First-principles data

We ran ωB97M-V/SMD//B3LYP-D4 on Zn-O bond cleavage in Zn(OH)(H2O)2-OZn(OH)(H2O)2 (a cluster model for In, Ga, Zn or Sn oxides such as IGZO or ITO) by aqueous HCl (3 additional explicit water molecules, 1 M preassociated etchant, incoming ligand binds to the metal first) (remark: this method missed its lab check; the change with temperature is unreliable; the metal has fewer neighbors than in many solids, so may react far more easily than its film; the metal may hold too few waters; ωB97M-V's barriers on metals are below measured ones; forms with a further bridge, which can be much lower, were left out) and found that its Δ‡G at 80 °C (greatest increase from the reactants or any preceding local minimum) is 43.5 kJ mol⁻¹ and its common logarithm of the transition-state theory (TST) rate per bond per second with 1 molar pre-associated etchant at 80 °C is 6.4. We ran ωB97M-V/SMD//B3LYP-D4 on the aqueous cleavage of the Si-O bond of Si(OSiH3)(OH)2-OH (a cluster model of SiO2) by HF2⁻ with NH4⁺ (3 further explicit waters, etchant at 1 mol/L, its parts already together, associative path) (remark: this method missed its lab check; the change with temperature is unreliable) and found that its Δ‡G at 80 °C (greatest increase from the reactants or any preceding local minimum) is 57.8 kJ mol⁻¹ and its common logarithm of the transition-state theory (TST) rate per bond per second with 1 molar pre-associated etchant at 80 °C is 4.3. We ran ωB97M-V/SMD//B3LYP-D4 on the aqueous cleavage of the Ti-N bond of Ti(OOH)(OH)2-NHTi(OH)3 (a cluster model of titanium nitride in peroxide) by acid hydrolysis with H3O⁺ (microsolvated by 3 additional H2O, c(etchant) = 1 mol/L, bond hydrolysis) (remark: this method missed its lab check; the change with temperature is unreliable; the metal has fewer neighbors than in many solids, so may react far more easily than its film; the metal may hold too few waters; ωB97M-V's barriers on metals are below measured ones; forms with a further bridge, which can be much lower, were left out) and found that its Δ‡G at 80 °C (greatest increase from the reactants or any preceding local minimum) is 23.6 kJ mol⁻¹, its lg(k/s⁻¹) per bond from Eyring theory at 80 °C and c(etchant) = 1 mol/L is 9.4, its Δ‡G at 160 °C (greatest increase from the reactants or any preceding local minimum) is 23.7 kJ mol⁻¹ and its lg(k/s⁻¹) per bond from Eyring theory at 160 °C and c(etchant) = 1 mol/L is 10.1. When aqueous-phase scission of the gallium–nitrogen bond in GaF2(H2O)-NHGa(OH)2(H2O) (a molecular model for GaN) by the HF2⁻ ion (3 additional explicit waters, etchant concentration 1 mol/L, via initial coordination of the entering group to the metal) is calculated with ωB97M-V/SMD//B3LYP-D4 (remark: this method missed its lab check; the change with temperature is unreliable; rough, as its top isn't a saddle; the metal has fewer neighbors than in many solids, so may react far more easily than its film; the metal may hold too few waters; ωB97M-V's barriers on metals are below measured ones; forms with a further bridge, which can be much lower, were left out), the Δ‡G at 80 °C (greatest increase from the reactants or any preceding local minimum) is 55.6 kJ mol⁻¹ and the lg(k/s⁻¹) per bond from Eyring theory at 80 °C and c(etchant) = 1 mol/L is 4.6. When the aqueous cleavage of the Si-H bond of Si(SiH3)F2-H (a cluster model of silicon) by water (helped by NH3) (3 further explicit waters, etchant at 1 mol/L, associative path) is calculated with ωB97M-V/SMD//B3LYP-D4 (remark: this method missed its lab check; the change with temperature is unreliable), the Δ‡G at 80 °C (greatest increase from the reactants or any preceding local minimum) is 62.3 kJ mol⁻¹ and the lg(k/s⁻¹) per bond from Eyring theory at 80 °C and c(etchant) = 1 mol/L is 3.6. When wet-etch cleavage of the Si–As linkage in SiF3–AsH2 by OH⁻ in aqueous solution, a cluster model for arsenic-doped silicon (3 added explicit waters, c(etchant) = 1 mol/L, along the associative path) is calculated with ωB97M-V/SMD//B3LYP-D4 (remark: this method missed its lab check; the change with temperature is unreliable), the Δ‡G at 80 °C (greatest increase from the reactants or any preceding local minimum) is 50.3 kJ mol⁻¹ and the lg(k/s⁻¹) per bond from Eyring theory at 80 °C and c(etchant) = 1 mol/L is 5.4. When the oxidation of the Si-Ge bond in the SiGe cluster model Si(OH)3-Ge(SiH3)3 by aqueous peracetic acid (microsolvated by 3 additional H2O, c(etchant) = 1 mol/L, oxidation in multiple steps) is calculated with ωB97M-V/SMD//B3LYP-D4 (remark: this method missed its lab check; the change with temperature is unreliable; ωB97M-V's barriers for Ge and SiGe are far above those from measured etch rates), the Δ‡G at 80 °C (greatest increase from the reactants or any preceding local minimum) is 86.6 kJ mol⁻¹ and the lg(k/s⁻¹) per bond from Eyring theory at 80 °C and c(etchant) = 1 mol/L is 0.1. When the cleavage of the In–N bond by HF in water for the In(OH)F(H2O)-NHIn(OH)2(H2O) cluster model of InN (3 additional explicit waters, etchant concentration 1 mol/L, via initial coordination of the entering group to the metal) is calculated with ωB97M-V/SMD//B3LYP-D4 (remark: this method missed its lab check; the change with temperature is unreliable; the metal has fewer neighbors than in many solids, so may react far more easily than its film; the metal may hold too few waters; ωB97M-V's barriers on metals are below measured ones; forms with a further bridge, which can be much lower, were left out), the Δ‡G at 80 °C (greatest increase from the reactants or any preceding local minimum) is 69.4 kJ mol⁻¹ and the lg(k/s⁻¹) per bond from Eyring theory at 80 °C and c(etchant) = 1 mol/L is 2.6. When the aqueous oxidation of the Si-H bond of Si-H at a corner of a ten-atom cage cut from silicon and capped with H, as on a (111) face (a cluster model of silicon) by ClO⁻ (microsolvated by 3 additional H2O, c(etchant) = 1 mol/L, oxidation in multiple steps) is calculated with ωB97M-V/SMD//B3LYP-D4 (remark: this method missed its lab check; the change with temperature is unreliable; only the oxidant's O transfer was searched, and its Cl transfer may be much faster), the Δ‡G at 80 °C (greatest increase from the reactants or any preceding local minimum) is 104.4 kJ mol⁻¹ and the lg(k/s⁻¹) per bond from Eyring theory at 80 °C and c(etchant) = 1 mol/L is -2.6. When the aqueous cleavage of the Si-C bond of SiF3-CH2Si(OH)3 (a cluster model of SiC or SiCO) by OH⁻ (3 further explicit waters, etchant at 1 mol/L, associative path) is calculated with ωB97M-V/SMD//B3LYP-D4 (remark: this method missed its lab check; the change with temperature is unreliable), the overall free-energy barrier ΔG‡ (80 °C, largest climb from the reactants or any earlier minimum, even an off-pathway one) is 141.4 kJ mol⁻¹ and the lg(k/s⁻¹) per bond from Eyring theory at 80 °C and c(etchant) = 1 mol/L is -8.1. When the aqueous cleavage of the Al-N bond of AlCl2(H2O)-NHAl(OH)2(H2O) (a cluster model of AlN) by OH⁻ (3 further explicit waters, etchant at 1 mol/L, hydrolysis) is calculated with ωB97M-V/SMD//B3LYP-D4 (remark: this method missed its lab check; the change with temperature is unreliable; the metal has fewer neighbors than in many solids, so may react far more easily than its film; the metal may hold too few waters; ωB97M-V's barriers on metals are below measured ones; forms with a further bridge, which can be much lower, were left out), the Δ‡G at 80 °C (greatest increase from the reactants or any preceding local minimum) is 38.0 kJ mol⁻¹ and the lg(k/s⁻¹) per bond from Eyring theory at 80 °C and c(etchant) = 1 mol/L is 7.2. We ran ωB97M-V/SMD//B3LYP-D4 on aq. Br2 oxidation of SiH2(GeH3)-GeH3 (Si-Ge bond, SiGe cluster model) (oxidation by a one-step mechanism, 1 mol dm⁻³ etchant, 3 explicit water molecules added) (remark: this method missed its lab check; the change with temperature is unreliable; ωB97M-V's barriers for Ge and SiGe are far above those from measured etch rates) and found that its Δ‡G at 80 °C (greatest increase from the reactants or any preceding local minimum) is 115.0 kJ mol⁻¹ and its lg(k/s⁻¹) per bond from Eyring theory at 80 °C and c(etchant) = 1 mol/L is -4.1. When the reaction of SiH2(OH)-SiH3 with H2O2/HF in water (Si-Si bond oxidation, silicon cluster model) (3 additional explicit water molecules, 1 M preassociated etchant, stepwise oxidation) is calculated with ωB97M-V/SMD//B3LYP-D4 (remark: this method missed its lab check; the change with temperature is unreliable), the Δ‡G at 80 °C (greatest increase from the reactants or any preceding local minimum) is 109.8 kJ mol⁻¹ and the common logarithm of the transition-state theory (TST) rate per bond per second with 1 molar pre-associated etchant at 80 °C is -3.4. When neutral aqueous hydrolysis of MoO2(OH)–OMoO2OH (a cluster mimicking MoO3) at the Mo–O bond (in water alone, 1 additional explicit solvent water, hydrolytic cleavage) is calculated with ωB97M-V/SMD//B3LYP-D4 (remark: this method missed its lab check; the change with temperature is unreliable; the metal has fewer neighbors than in many solids, so may react far more easily than its film; the metal may hold too few waters; ωB97M-V's barriers on metals are below measured ones; forms with a further bridge, which can be much lower, were left out), the Δ‡G at 80 °C (greatest increase from the reactants or any preceding local minimum) is 45.6 kJ mol⁻¹, the common logarithm of the transition-state theory (TST) rate per bond per second in pure water at 80 °C is 6.1, the Δ‡G at 160 °C (greatest increase from the reactants or any preceding local minimum) is 59.3 kJ mol⁻¹ and the common logarithm of the transition-state theory (TST) rate per bond per second in pure water at 160 °C is 5.8. When the SiH3-SiH3/HF2⁻ etch reaction (silicon cluster model, Si-Si bond breaking, aqueous) (1 extra explicit H2O, 1 M etchant, associative mechanism) is calculated with ωB97M-V/SMD//B3LYP-D4 (remark: this method missed its lab check; the change with temperature is unreliable; with so few waters the barrier may be far off), the Δ‡G at 80 °C (greatest increase from the reactants or any preceding local minimum) is 103.0 kJ mol⁻¹ and the lg(k/s⁻¹) per bond from Eyring theory at 80 °C and c(etchant) = 1 mol/L is -2.4. We ran ωB97M-V/SMD//B3LYP-D4 on the aqueous cleavage of the Si-O bond of Si(OH)2F-OSi(OH)3 (a cluster model of SiO2) by acid hydrolysis with H3O⁺ (4 further explicit waters, etchant at 1 mol/L, associative path) (remark: this method missed its lab check; the change with temperature is unreliable; probably too high, as the hydronium must stay beside the bond) and found that its Δ‡G at 80 °C (greatest increase from the reactants or any preceding local minimum) is 81.9 kJ mol⁻¹, its lg(k/s⁻¹) per bond from Eyring theory at 80 °C and c(etchant) = 1 mol/L is 0.7, its Δ‡G at 160 °C (greatest increase from the reactants or any preceding local minimum) is 102.0 kJ mol⁻¹ and its lg(k/s⁻¹) per bond from Eyring theory at 160 °C and c(etchant) = 1 mol/L is 0.7. When the aqueous cleavage of the As-O bond of As(OH)2-OAs(OH)2 (a cluster model of the native oxide of a III-V compound of As) by OH⁻ (3 added explicit waters, c(etchant) = 1 mol/L, along the associative path) is calculated with ωB97M-V/SMD//B3LYP-D4 (remark: this method missed its lab check; the change with temperature is unreliable), the Δ‡G at 80 °C (greatest increase from the reactants or any preceding local minimum) is 48.5 kJ mol⁻¹ and the lg(k/s⁻¹) per bond from Eyring theory at 80 °C and c(etchant) = 1 mol/L is 5.7. We ran ωB97M-V/SMD//B3LYP-D4 on the aqueous cleavage of the Si-O bond of SiF3-OZr(OH)3 (a cluster model of a silicate of Zr) by water (3 further explicit waters, in pure water, associative path) (remark: this method missed its lab check; the change with temperature is unreliable; the metal has fewer neighbors than in many solids, so may react far more easily than its film; the metal may hold too few waters; forms with a further bridge, which can be much lower, were left out) and found that its Δ‡G at 80 °C (greatest increase from the reactants or any preceding local minimum) is 50.6 kJ mol⁻¹, its common logarithm of the transition-state theory (TST) rate per bond per second in pure water at 80 °C is 5.4, its Δ‡G at 160 °C (greatest increase from the reactants or any preceding local minimum) is 53.5 kJ mol⁻¹ and its common logarithm of the transition-state theory (TST) rate per bond per second in pure water at 160 °C is 6.5. When the aqueous cleavage of the Si-H bond of SiH-H on an edge of a ten-atom cage cut from silicon and capped with H, as on a (100) face (a cluster model of silicon) by F⁻ with NH4⁺ (3 additional explicit water molecules, 1 M preassociated etchant, direct pathway without adduct formation) is calculated with ωB97M-V/SMD//B3LYP-D4 (remark: this method missed its lab check; the change with temperature is unreliable; a lower path may exist), the Δ‡G at 80 °C (greatest increase from the reactants or any preceding local minimum) is 104.8 kJ mol⁻¹ and the common logarithm of the transition-state theory (TST) rate per bond per second with 1 molar pre-associated etchant at 80 °C is -2.6. When the aqueous cleavage of the Si-H bond of SiH(NH2)2-H (a cluster model of hydrogen-rich nitride or polysilazane) by HF (3 added explicit waters, c(etchant) = 1 mol/L, along the associative path) is calculated with ωB97M-V/SMD//B3LYP-D4 (remark: this method missed its lab check; the change with temperature is unreliable; probably overstates the barrier, as another protonated group would leave first), the Δ‡G at 80 °C (greatest increase from the reactants or any preceding local minimum) is 83.5 kJ mol⁻¹ and the lg(k/s⁻¹) per bond from Eyring theory at 80 °C and c(etchant) = 1 mol/L is 0.5. When the aqueous oxidation of the Si-Ge bond of SiH2(OH)-GeH3 (a cluster model of SiGe) by H2O2 with HCl (3 further explicit waters, etchant at 1 mol/L, its parts already together, multistep oxidation) is calculated with ωB97M-V/SMD//B3LYP-D4 (remark: this method missed its lab check; the change with temperature is unreliable; ωB97M-V's barriers for Ge and SiGe are far above those from measured etch rates), the Δ‡G at 80 °C (greatest increase from the reactants or any preceding local minimum) is 95.6 kJ mol⁻¹ and the common logarithm of the transition-state theory (TST) rate per bond per second with 1 molar pre-associated etchant at 80 °C is -1.3. When the wet H3PO4 etch of the Si-O bond in Si(CH2CH2CF3)(CH3)2-OSiH3, a cluster representing a silylated oxide or low-k film (1 M etchant, +3 explicit H2O, direct reaction, no adduct formed) is calculated with ωB97M-V/SMD//B3LYP-D4 (remark: this method missed its lab check; the change with temperature is unreliable), the Δ‡G at 80 °C (greatest increase from the reactants or any preceding local minimum) is 116.1 kJ mol⁻¹, the lg(k/s⁻¹) per bond from Eyring theory at 80 °C and c(etchant) = 1 mol/L is -4.3, the Δ‡G at 160 °C (greatest increase from the reactants or any preceding local minimum) is 133.3 kJ mol⁻¹ and the lg(k/s⁻¹) per bond from Eyring theory at 160 °C and c(etchant) = 1 mol/L is -3.1. When aqueous-phase Ga–N bond scission by HF + H3O⁺ in the GaN model cluster Ga(NH2)2(NH3)-NHGa(NH2)2(NH3) (3 additional explicit water molecules, 1 M preassociated etchant, incoming ligand binds to the metal first) is calculated with ωB97M-V/SMD//B3LYP-D4 (remark: this method missed its lab check; the change with temperature is unreliable; the metal has fewer neighbors than in many solids, so may react far more easily than its film; the metal may hold too few waters; ωB97M-V's barriers on metals are below measured ones; forms with a further bridge, which can be much lower, were left out), the Δ‡G at 80 °C (greatest increase from the reactants or any preceding local minimum) is 66.9 kJ mol⁻¹ and the common logarithm of the transition-state theory (TST) rate per bond per second with 1 molar pre-associated etchant at 80 °C is 3.0. We ran ωB97M-V/SMD//B3LYP-D4 on H3PO4-assisted hydrolysis of the Ge–Si bond in the SiGe cluster model Ge(OH)3-SiH3 in aqueous solution (1 M etchant, +3 explicit H2O, direct reaction, no adduct formed) (remark: this method missed its lab check; the change with temperature is unreliable; ωB97M-V's barriers for Ge and SiGe are far above those from measured etch rates) and found that its Δ‡G at 80 °C (greatest increase from the reactants or any preceding local minimum) is 193.0 kJ mol⁻¹, its lg(k/s⁻¹) per bond from Eyring theory at 80 °C and c(etchant) = 1 mol/L is -15.7, its Δ‡G at 160 °C (greatest increase from the reactants or any preceding local minimum) is 209.2 kJ mol⁻¹ and its lg(k/s⁻¹) per bond from Eyring theory at 160 °C and c(etchant) = 1 mol/L is -12.3. When the aqueous cleavage of the Zn-O bond of Zn(OH)(H2O)2-OZn(OH)(H2O)2 (a cluster model of an oxide of In, Ga, Zn or Sn, such as IGZO or ITO) by acetic acid (3 additional explicit waters, etchant concentration 1 mol/L, via initial coordination of the entering group to the metal) is calculated with ωB97M-V/SMD//B3LYP-D4 (remark: this method missed its lab check; the change with temperature is unreliable; the metal has fewer neighbors than in many solids, so may react far more easily than its film; the metal may hold too few waters; ωB97M-V's barriers on metals are below measured ones; forms with a further bridge, which can be much lower, were left out), the Δ‡G at 80 °C (greatest increase from the reactants or any preceding local minimum) is 37.4 kJ mol⁻¹ and the lg(k/s⁻¹) per bond from Eyring theory at 80 °C and c(etchant) = 1 mol/L is 7.3. We ran ωB97M-V/SMD//B3LYP-D4 on HF-mediated Ge–O cleavage of Ge(OH)3-OSiH3 in water (cluster model for the oxide of SiGe) (6 added explicit waters, c(etchant) = 1 mol/L, along the associative path) (remark: this method missed its lab check; the change with temperature is unreliable) and found that its Δ‡G at 80 °C (greatest increase from the reactants or any preceding local minimum) is 49.5 kJ mol⁻¹ and its lg(k/s⁻¹) per bond from Eyring theory at 80 °C and c(etchant) = 1 mol/L is 5.5. When H3PO4-induced Si–O scission of Si(OH)3-OSi(NH2)3 (SiON cluster model) in water (3 added explicit waters, c(etchant) = 1 mol/L, along the associative path) is calculated with ωB97M-V/SMD//B3LYP-D4 (remark: this method missed its lab check; the change with temperature is unreliable), the Δ‡G at 80 °C (greatest increase from the reactants or any preceding local minimum) is 67.4 kJ mol⁻¹, the lg(k/s⁻¹) per bond from Eyring theory at 80 °C and c(etchant) = 1 mol/L is 2.9, the Δ‡G at 160 °C (greatest increase from the reactants or any preceding local minimum) is 74.4 kJ mol⁻¹ and the lg(k/s⁻¹) per bond from Eyring theory at 160 °C and c(etchant) = 1 mol/L is 4.0. When the HfF3-NHHf(OH)3 + H2O reaction (aq, Hf–N cleavage, cluster model of oxidized Hf nitride surface) (hydrolyzed in pure water, 3 more waters included explicitly) is calculated with ωB97M-V/SMD//B3LYP-D4 (remark: this method missed its lab check; the change with temperature is unreliable; the metal has fewer neighbors than in many solids, so may react far more easily than its film; the metal may hold too few waters; ωB97M-V's barriers on metals are below measured ones; forms with a further bridge, which can be much lower, were left out), the Δ‡G at 80 °C (greatest increase from the reactants or any preceding local minimum) is 59.2 kJ mol⁻¹, the common logarithm of the transition-state theory (TST) rate per bond per second in pure water at 80 °C is 4.1, the Δ‡G at 160 °C (greatest increase from the reactants or any preceding local minimum) is 57.8 kJ mol⁻¹ and the common logarithm of the transition-state theory (TST) rate per bond per second in pure water at 160 °C is 6.0. When ZrF3–OZr(OH)3 + H3O⁺(aq) (Zr–O acid hydrolysis, ZrO2 cluster model) (microsolvated by 3 additional H2O, c(etchant) = 1 mol/L, bond hydrolysis) is calculated with ωB97M-V/SMD//B3LYP-D4 (remark: this method missed its lab check; the change with temperature is unreliable; the metal has fewer neighbors than in many solids, so may react far more easily than its film; the metal may hold too few waters; ωB97M-V's barriers on metals are below measured ones; forms with a further bridge, which can be much lower, were left out), the Δ‡G at 80 °C (greatest increase from the reactants or any preceding local minimum) is 59.7 kJ mol⁻¹, the lg(k/s⁻¹) per bond from Eyring theory at 80 °C and c(etchant) = 1 mol/L is 4.0, the Δ‡G at 160 °C (greatest increase from the reactants or any preceding local minimum) is 60.0 kJ mol⁻¹ and the lg(k/s⁻¹) per bond from Eyring theory at 160 °C and c(etchant) = 1 mol/L is 5.7. We ran ωB97M-V/SMD//B3LYP-D4 on the cleavage of the Ta–O bond by HF in water for the TaO(OH)2-OTaO(OH)2 cluster model of Ta2O5 (6 additional explicit waters, etchant concentration 1 mol/L, via initial coordination of the entering group to the metal) (remark: this method missed its lab check; the change with temperature is unreliable; the metal has fewer neighbors than in many solids, so may react far more easily than its film; the metal may hold too few waters; ωB97M-V's barriers on metals are below measured ones; forms with a further bridge, which can be much lower, were left out) and found that its Δ‡G at 80 °C (greatest increase from the reactants or any preceding local minimum) is 62.4 kJ mol⁻¹ and its lg(k/s⁻¹) per bond from Eyring theory at 80 °C and c(etchant) = 1 mol/L is 3.6. We ran ωB97M-V/SMD//B3LYP-D4 on the aqueous cleavage of the Si-N bond of Si(NHSiH3)(NH2)2-NH2 (a cluster model of silicon nitride) by H2PO4⁻ (3 further explicit waters, etchant at 1 mol/L, associative path) (remark: this method missed its lab check; the change with temperature is unreliable; ωB97M-V's Si-N barriers are far below those from measured etch rates) and found that its Δ‡G at 80 °C (greatest increase from the reactants or any preceding local minimum) is 40.0 kJ mol⁻¹, its lg(k/s⁻¹) per bond from Eyring theory at 80 °C and c(etchant) = 1 mol/L is 6.9, its Δ‡G at 160 °C (greatest increase from the reactants or any preceding local minimum) is 56.3 kJ mol⁻¹ and its lg(k/s⁻¹) per bond from Eyring theory at 160 °C and c(etchant) = 1 mol/L is 6.2. We ran ωB97M-V/SMD//B3LYP-D4 on the aqueous oxidation of the Si-B bond of SiH2(OH)-BH3⁻ (a cluster model of boron-doped silicon) by peracetic acid with HF (+3 explicit H2O, [preassociated etchant] = 1 M, one-step oxidation) (remark: this method missed its lab check; the change with temperature is unreliable; another of the molecules may react from a side branch more easily) and found that its Δ‡G at 80 °C (greatest increase from the reactants or any preceding local minimum) is 109.4 kJ mol⁻¹ and its common logarithm of the transition-state theory (TST) rate per bond per second with 1 molar pre-associated etchant at 80 °C is -3.3.